DFT results

Within r²SCAN+rVV10, Y-doped wurtzite GaN with Y on 8.33% of cation sites (stress-free, one quasi-random Ga44Y4N48 cell) (remark: not checked against measurements) is found to have a thickness-extensional coupling factor squared, k_t² of 3.6 %. wurtzite AlN with Zn on 8.33% of the cation sites and Zr on 8.33% of the cation sites ((0001) film at +2% biaxial strain, one quasi-random Al40Zn4Zr4N48 cell) was studied in GGA-PBEsol (remark: the same calculation in r2SCAN+rVV10 missed its lab check), where its thickness-extensional coupling factor squared, k_t² equals 16.5 %.